| formula | symmetry | theory | result |
|---|---|---|---|
| SrAl2C2 | Pnma | HSE06 | calculated minimum vertical gap between the valence and conduction bands 1.95 eV; calculated band gap including spin-orbit coupling 1.95 eV |
| Hf2ZrN4 | Cmcm | HSE06 | calculated minimum vertical gap between the valence and conduction bands 1.00 eV; calculated band gap including spin-orbit coupling 0.74 eV |
| (COS)(CO2)7 | P21 | HSE06 | calculated minimum vertical gap between the valence and conduction bands 6.40 eV |
| NaCa4B3N6 | R-3m | r2SCAN | calculated minimum vertical gap between the valence and conduction bands 3.28 eV |
| Sr4Be2Sb2S3 | P-3m1 | HSE06 | calculated minimum vertical gap between the valence and conduction bands 1.86 eV; calculated band gap including spin-orbit coupling 0.68 eV |
| Ag4SiO4 | P42/n | HSE06 | calculated minimum vertical gap between the valence and conduction bands 2.40 eV; calculated band gap including spin-orbit coupling 1.84 eV |
| Li2SrMo6Se6S2 | P1 | HSE06 | calculated minimum vertical gap between the valence and conduction bands 2.11 eV |
| PbBiAlTiO6 | R3m | HSE06 | calculated minimum vertical gap between the valence and conduction bands 3.98 eV; calculated band gap including spin-orbit coupling 3.64 eV |
| OsSbTe | P21/c | r2SCAN+rVV10 | calculated minimum vertical gap between the valence and conduction bands 1.45 eV |
| NbVO5 | Pmn21 | HSE06 | calculated minimum vertical gap between the valence and conduction bands 3.55 eV; calculated band gap including spin-orbit coupling 3.21 eV |
| Hf3TiO2N4 | Ibca | HSE06 | calculated minimum vertical gap between the valence and conduction bands 2.74 eV; calculated band gap including spin-orbit coupling 2.64 eV |
| Y11Ga20SbO48 | C2 | r2SCANh | calculated minimum vertical gap between the valence and conduction bands 3.86 eV; density ρ 5.87 g/cm^3; signed distance to the hull of all other phases (positive above) 17 meV/atom |